Simulation summary

free-standing (011) slab of polar orthorhombic (Pca21) HfO$_2$ with 8 cation layers, polar axis c, in-plane lattice relaxed, with areas as cut, with 1 × (OH⁻ added on the positive face and H⁺ added on the negative face) per 37 Å² cell | r2SCAN+rVV10 (remark: not checked against measurements; sensitive to the arrangement of H; the k-mesh can miss a band edge) | ionization potential of the positively poled surface: 7.10 eV | ionisation energy I of the surface with negative bound charge: 6.08 eV | E$_{vac}$ − E$_{CBM}$ at the positive polar face: 2.66 eV | electron affinity χ of the negatively poled surface: 1.64 eV | calculated electronic band gap (counting any surface states): 4.44 eV
vacuum-separated ZrO$_2$ ($\bar{1}$01) slab containing 8 cation layers and constructed from the monoclinic structure (space group P21/c), 3 added O (peroxo) per side per 35 Å² cell | one-shot HSE06 on r2SCAN+rVV10 orbitals and geometries (remark: this method missed its lab check; the k-mesh can miss a band edge) | depth of the bulk valence band maximum below the average of the two surface vacuum levels: 9.08 eV
free-standing (101) slab of tetragonal (P42/nmc) Hf$_{0.5}$Zr$_{0.5}$O$_2$ with 2 cation layers, indexed using lattice parameters 3.6, 3.6 and 5.2 Å, Hf planes alternating with Zr planes, 4 exchange(s) of type O → 2 F per 45 Å² on each of the two surfaces | one-shot HSE06 on r2SCAN+rVV10 orbitals and geometries (remark: not checked against measurements; the film left that phase as it relaxed, and what it became depends on the search; the phase may yet survive in DFT; the k-mesh can miss a band edge) | mean IE of the two faces: 11.04 eV | mean electron affinity of the two faces: 4.18 eV | calculated electronic band gap (counting any surface states): 6.86 eV